Simulation summary

one sulfur atom introduced into the amorphous WSi2 structure, lowest-energy site, averaged over cells
functional: r2SCAN meta-GGA
remark: a most stable site has a host atom moved to another place, and a lower one may have been missed; a learned potential made the glass
nearest-neighbour distance of S: 2.28 angstrom
CN of S: 4.3